Simulation summary

- Ni₂SnSe₂ in I4/mmm, no. 139: r²SCAN+rVV10 volume 18 Å³/atom
- CsTiV₂W₈Si₂₂N₄₄ in Pm, no. 6: r²SCAN formation energy -1.1 eV/atom
- Ni₃Al₂Sb₂ in R3̄m, no. 166: GGA-PBEsol formation energy -0.4 eV/atom
- AlTi₂Se₄ in C2/m, no. 12: r²SCAN+rVV10 (remark: the magnetic order is undecided) net magnetic moment 0.0 μB/atom
- Bi₂Ge₂S₇ in P1, no. 1: r²SCAN+rVV10 formation energy -0.3 eV/atom
- VNi₅(001) slab in P2/m, no. 10: the study of adsorption in HSE06 (starting from r²SCAN's structures) adsorption energy of CO by HSE06 -1.17 eV
- CoPt₂ in P3̄m1, no. 164: r²SCAN shear modulus 91 GPa, Young's modulus 241 GPa
- MgPt3 in R-3m, (01-12) surface: r²SCAN+rVV10 surface energy 1.5 J/m2